{"formula": "a-SiO2 at a surface coverage of 4.1 OH/nm²", "case": "reaction O-H* + O-BF2* → (O)2BF* + HF (later ligand exchange; following O-H* + BF3 → O-BF2* + HF; the grafted B is bonded to one O and one OH of the surface), in-plane supercell area of 1.45 nm²", "xc": "r2SCAN+rVV10", "remark": "one patch of a glass that a learned potential made", "TS bond length of the new H-F bond [Å]": 1.24, "saddle-point distance R(O···H) of the bond broken in the reaction [Å]": 2.69, "saddle-point distance R(B···F) of the bond broken in the reaction [Å]": 1.68, "lower bound for the imaginary frequency ν‡ at the saddle point [1/cm]": 425}